Relaxed structures from a DFT study of these cases:
- the reaction Zr(NMe2)* + F* + HNMe2(g) → Zr(NMe2)2* + HF(g) at a top Zr atom (originally bonded to 6 F) on amorphous ZrF4
- the reaction Zr(NMe2)2* + 2 F* → Zr vacancy + ZrF2(NMe2)2(g) at a top Zr atom (originally bonded to 6 F) on amorphous ZrF4
- the reaction Zr* + 4 F* → Zr vacancy + ZrF4(g) at a top Zr atom (originally bonded to 6 F) on amorphous ZrF4
- the reaction Zr* + 4 F* + 2 HNMe2(g) → Zr vacancy + ZrF2(NMe2)2(g) + 2 HF(g) at a top Zr atom (originally bonded to 6 F) on amorphous ZrF4
- the reaction Zr(NMe2)* + F* + Ga(NMe2)3(g) → Zr(NMe2)2* + GaF(NMe2)2(g) at a top Zr atom (originally bonded to 6 F) on amorphous ZrF4
- the reaction Zr* + 4 F* + 2 Ga(NMe2)3(g) → Zr vacancy + ZrF2(NMe2)2(g) + 2 GaF(NMe2)2(g) at a top Zr atom (originally bonded to 6 F) on amorphous ZrF4
- a top Zr atom (originally bonded to 6 F) carrying 1 NMe2 (the surface has 1 F fewer) on amorphous ZrF4
- a top Zr atom (originally bonded to 6 F) carrying 2 NMe2 (the surface has 2 F fewer) on amorphous ZrF4

They can include metastable forms and reference structures, such as a clean host or a free molecule. Learned potentials proposed many of the starting structures, and made any amorphous part.

A slab (C4F82H12N2Zr21), relaxed in r2SCAN+rVV10 with the first 29 atoms held:
121
Lattice="11.8 0 0 0 11.8 0 0 0 32.5" pbc="T T F"
F 5.17 3.667 6
F 0.532 4.225 6.299
F 5.885 0.834 6.603
F 3.021 1.759 6.646
F 0.841 9.251 6.901
F 9.832 0.775 7.142
Zr 4.769 2.257 7.186
F 8.232 7.753 7.41
F 10.081 3.403 7.685
F 5.358 6.38 7.696
F 0.776 6.566 7.722
Zr 11.765 4.638 8.037
F 10.121 5.927 7.964
F 6.467 2.883 8.49
F 3.026 7.664 8.563
Zr 1.106 8.451 8.568
F 0.235 2.608 8.72
F 3.941 3.478 8.74
F 10.767 8.273 8.673
F 2.725 10.107 8.707
Zr 10.246 1.605 8.767
F 4.37 0.72 8.857
F 1.751 4.505 8.991
F 11.655 0.06 9.06
Zr 8.93 7.241 9.077
F 4.989 9.115 9.229
Zr 4.928 7.051 9.395
F 8.822 0.213 9.552
F 8.221 5.291 9.582
F 6.931 7.448 9.727
F 8.901 2.827 9.786
F 8.543 9.284 9.761
Zr 4.125 10.902 9.958
F 6.295 10.954 10.031
F 11.169 4.886 10.096
F 5.76 5.2 10.102
F 3.414 5.938 10.147
F 0.652 9.701 10.093
Zr 7.025 3.526 10.331
F 0.818 7.112 10.259
Zr 3.121 3.932 10.573
F 2.229 11.677 10.553
F 10.866 1.406 10.844
F 2.183 2.319 10.893
F 5.012 3.039 10.896
F 9.991 7.064 10.882
F 7.04 1.676 11.007
F 10.282 10.579 11.141
Zr 8.098 10.824 11.077
Zr 0.274 11.541 11.114
F 3.533 9.544 11.383
F 1.448 4.767 11.509
F 4.989 7.51 11.481
F 4.476 0.282 11.591
Zr 11.655 6.086 11.815
F 7.654 4.067 12.171
F 2.503 7.279 12.344
F 8.289 9.224 12.322
F 8.892 0.35 12.381
F 3.851 4.657 12.367
F 10.056 5.034 12.54
F 0.823 10.225 12.542
F 6.579 11.087 12.484
F 0.655 0.996 12.703
F 11.65 7.911 12.739
F 8.098 6.655 13.016
Zr 3.947 8.32 13.117
F 5.051 2.527 13.643
F 0.489 5.577 13.621
F 6.04 8.389 13.605
F 4.442 10.28 13.613
Zr 5.204 0.479 13.671
F 3.122 0.729 13.809
F 9.207 2.576 13.873
F 10.56 10.837 13.906
F 6.164 4.95 14.004
F 2.657 3.101 14.103
Zr 8.409 4.73 14.09
F 7.135 1.074 14.164
F 4.298 6.652 14.23
Zr 7.974 8.323 14.346
F 2.365 8.966 14.262
Zr 9.177 0.581 14.519
Zr 4.191 4.472 14.453
F 9.993 8.394 14.531
Zr 0.217 9.308 14.476
F 8.194 10.471 14.55
Zr 1.353 1.501 14.702
F 0.383 3.288 14.924
F 1.18 11.2 14.854
F 11.097 1.133 15.093
F 10.171 4.865 15.092
F 2.563 5.35 15.332
F 8.142 6.439 15.307
F 0.672 7.465 15.261
F 5.098 0.138 15.508
F 7.758 3.779 15.586
Zr 0.358 5.315 15.908
F 7.156 8.635 16.018
F 4.753 3.767 16.095
F 11.483 9.708 16.242
F 8.771 0.672 16.342
F 2.082 1.457 16.428
H 9.075 5.285 17.27
N 10.947 6.235 17.25
N 1.224 4.289 17.423
H 11.071 3.473 17.496
H 3.182 4.982 17.686
H 1.02 7.114 17.702
C 9.633 6.04 17.819
H 9.043 6.966 17.813
H 2.951 3.285 18.116
C 0.203 3.497 18.081
C 2.483 4.276 18.129
C 11.798 7.036 18.106
H 0.523 2.454 18.191
H 11.432 8.066 18.188
H 9.711 5.707 18.864
H 11.747 3.891 19.074
H 0.088 6.603 19.112
H 2.338 4.565 19.18

A slab (C4F82H12N2Zr21), relaxed in r2SCAN+rVV10 with the first 29 atoms held:
121
Lattice="11.8 0 0 0 11.8 0 0 0 32.5" pbc="T T F"
F 5.17 3.667 6
F 0.532 4.225 6.299
F 5.885 0.834 6.603
F 3.021 1.759 6.646
F 0.841 9.251 6.901
F 9.832 0.775 7.142
Zr 4.769 2.257 7.186
F 8.232 7.753 7.41
F 10.081 3.403 7.685
F 5.358 6.38 7.696
F 0.776 6.566 7.722
Zr 11.765 4.638 8.037
F 10.121 5.927 7.964
F 6.467 2.883 8.49
F 3.026 7.664 8.563
Zr 1.106 8.451 8.568
F 0.235 2.608 8.72
F 3.941 3.478 8.74
F 10.767 8.273 8.673
F 2.725 10.107 8.707
Zr 10.246 1.605 8.767
F 4.37 0.72 8.857
F 1.751 4.505 8.991
F 11.655 0.06 9.06
Zr 8.93 7.241 9.077
F 4.989 9.115 9.229
Zr 4.928 7.051 9.395
F 8.822 0.213 9.552
F 8.221 5.291 9.582
F 6.931 7.461 9.715
F 8.558 9.28 9.743
F 8.893 2.825 9.785
Zr 4.124 10.9 9.954
F 6.307 10.951 10.017
F 11.135 4.897 10.089
F 5.792 5.223 10.099
F 0.648 9.694 10.082
F 3.447 5.906 10.201
F 0.828 7.097 10.235
Zr 7.027 3.54 10.319
Zr 3.079 3.902 10.589
F 2.247 11.646 10.571
F 10.864 1.411 10.85
F 2.127 2.285 10.8
F 4.997 3.115 10.943
F 9.975 7.065 10.889
F 6.998 1.701 11.007
F 10.273 10.583 11.147
Zr 8.101 10.808 11.062
Zr 0.284 11.55 11.15
F 3.562 9.525 11.384
F 1.398 4.762 11.48
F 5.019 7.498 11.487
F 4.503 0.297 11.57
Zr 11.657 6.115 11.774
F 7.714 4.064 12.146
F 2.513 7.268 12.302
F 8.251 9.188 12.295
F 8.855 0.363 12.355
F 0.83 10.16 12.515
F 6.573 11.066 12.477
F 3.608 4.407 12.553
F 10.079 5.078 12.588
F 0.701 0.906 12.728
F 11.647 7.92 12.672
F 8.012 6.621 13.009
Zr 3.944 8.3 13.11
F 0.531 5.684 13.607
F 4.419 10.284 13.599
Zr 5.2 0.461 13.659
F 3.155 0.836 13.714
F 5.176 2.568 13.738
F 6.007 8.37 13.666
F 9.176 2.563 13.832
F 10.54 10.867 13.836
F 6.282 4.924 13.99
F 0.712 3.227 14.096
Zr 8.474 4.682 14.065
F 7.147 1.018 14.182
F 4.286 6.545 14.159
Zr 7.988 8.283 14.314
F 2.395 8.896 14.275
F 9.99 8.411 14.42
Zr 9.201 0.547 14.479
Zr 0.206 9.296 14.46
Zr 4.36 4.419 14.555
F 8.194 10.419 14.552
F 1.172 11.124 14.797
Zr 1.438 1.433 14.931
F 11.12 1.186 15.012
F 3.063 2.907 14.982
F 10.331 4.599 15.058
F 8.474 6.391 15.265
F 0.571 7.532 15.265
F 2.55 5.267 15.366
F 5.089 0.118 15.493
F 7.854 3.796 15.62
Zr 0.523 4.861 15.614
F 7.211 8.468 16.022
F 11.341 9.778 16.18
F 8.844 0.64 16.319
F 4.982 4.409 16.328
F 2.386 0.754 16.432
N 0.855 2.939 16.653
H 10.534 2.654 16.762
H 2.863 3.369 17.245
N 11.526 5.678 17.251
C 11.426 2.523 17.371
H 9.531 5.056 17.4
H 1.683 6.492 17.385
H 11.485 1.468 17.662
C 1.901 3.115 17.684
H 9.819 6.745 17.849
C 10.231 5.73 17.891
C 0.712 6.535 17.897
H 0.394 7.583 17.882
H 2.034 2.19 18.248
H 11.308 3.121 18.279
H 1.606 3.903 18.386
H 10.305 5.443 18.948
H 0.885 6.222 18.934

A slab (C4F82H12N2Zr21), relaxed in r2SCAN+rVV10 with the first 29 atoms held:
121
Lattice="11.8 0 0 0 11.8 0 0 0 32.5" pbc="T T F"
F 5.17 3.667 6
F 0.532 4.225 6.299
F 5.885 0.834 6.603
F 3.021 1.759 6.646
F 0.841 9.251 6.901
F 9.832 0.775 7.142
Zr 4.769 2.257 7.186
F 8.232 7.753 7.41
F 10.081 3.403 7.685
F 5.358 6.38 7.696
F 0.776 6.566 7.722
Zr 11.765 4.638 8.037
F 10.121 5.927 7.964
F 6.467 2.883 8.49
F 3.026 7.664 8.563
Zr 1.106 8.451 8.568
F 0.235 2.608 8.72
F 3.941 3.478 8.74
F 10.767 8.273 8.673
F 2.725 10.107 8.707
Zr 10.246 1.605 8.767
F 4.37 0.72 8.857
F 1.751 4.505 8.991
F 11.655 0.06 9.06
Zr 8.93 7.241 9.077
F 4.989 9.115 9.229
Zr 4.928 7.051 9.395
F 8.822 0.213 9.552
F 8.221 5.291 9.582
F 6.93 7.454 9.74
F 8.905 2.824 9.794
F 8.544 9.291 9.777
Zr 4.123 10.897 9.958
F 6.297 10.953 10.047
F 11.19 4.899 10.087
F 5.759 5.202 10.093
F 3.41 5.927 10.12
F 0.648 9.708 10.094
Zr 7.027 3.534 10.336
F 0.804 7.123 10.27
Zr 3.114 3.922 10.561
F 2.237 11.661 10.558
F 2.169 2.3 10.808
F 10.88 1.407 10.857
F 5.011 3.029 10.884
F 9.995 7.066 10.878
F 7.045 1.685 11.022
Zr 8.102 10.835 11.077
Zr 0.283 11.546 11.116
F 10.275 10.597 11.16
F 3.508 9.52 11.371
F 1.454 4.753 11.512
F 4.937 7.484 11.49
F 4.468 0.254 11.608
Zr 11.659 6.078 11.839
F 7.606 4.157 12.159
F 3.894 4.679 12.323
F 2.429 7.254 12.324
F 8.27 9.261 12.348
F 8.879 0.403 12.358
F 10.06 4.981 12.447
F 6.572 11.082 12.506
F 0.766 10.21 12.556
F 0.766 0.99 12.679
F 11.588 7.886 12.807
F 8.134 6.736 13.043
Zr 3.872 8.283 13.112
F 5.026 2.482 13.602
F 0.512 5.524 13.638
F 5.977 8.378 13.578
F 4.37 10.234 13.618
Zr 5.219 0.426 13.685
F 3.173 0.668 13.888
F 9.153 2.724 13.874
F 2.592 3.034 13.854
F 10.536 10.93 13.924
F 7.129 1.162 14.142
F 6.169 4.89 14.084
Zr 8.42 4.871 14.083
F 4.252 6.605 14.201
F 2.247 8.87 14.286
Zr 4.191 4.377 14.384
Zr 7.874 8.431 14.383
Zr 9.16 0.694 14.478
Zr 0.118 9.358 14.495
F 8.167 10.604 14.542
F 9.891 8.523 14.575
Zr 1.412 1.505 14.717
F 11.117 1.341 14.871
F 10.114 5.53 14.86
F 1.141 11.222 14.853
F 2.533 5.163 15.183
F 7.871 6.6 15.345
F 0.704 3.313 15.437
F 0.352 7.496 15.37
F 5.229 0.012 15.507
F 7.989 4.007 15.716
F 4.586 3.584 16.042
Zr 0.44 5.41 15.992
F 7.014 8.874 16.005
F 8.878 0.782 16.325
H 2.688 7.348 16.293
F 11.435 9.805 16.266
F 2.233 1.338 16.393
N 10.968 4.563 17.269
H 10.452 6.617 17.255
C 2.641 7.028 17.333
H 11.249 2.502 17.434
H 9.092 5.519 17.488
H 9.564 3.032 17.6
N 1.563 6.076 17.551
H 3.616 6.593 17.598
C 10.149 5.666 17.733
C 10.605 3.286 17.831
H 2.5 7.923 17.951
H 10.258 5.828 18.813
H 10.714 3.29 18.924
C 1.475 5.76 18.965
H 0.684 5.038 19.151
H 2.421 5.331 19.322
H 1.283 6.664 19.559
